Sc2In2AlN5 (space group R3m) by HSE06+BSE -> index of refraction at 589 nm (excitons included) 2.811